Calculated properties

When BaGeSi3O9 (P-6c2) is calculated with r²SCAN, the mean Bader charge (Ba) is 1.71 e, the mean Bader charge (Ge) is 2.68 e, the mean Bader charge (Si) is 3.33 e and the mean Bader charge (O) is -1.60 e.
When Ba2Zn4AlSi3 (barium zinc aluminum silicide) (P-4m2) is calculated with r²SCAN, the mean Bader charge (Ba) is 1.20 e, the mean Bader charge (Zn) is -0.15 e, the mean Bader charge (Al) is 0.52 e and the mean Bader charge (Si) is -0.77 e.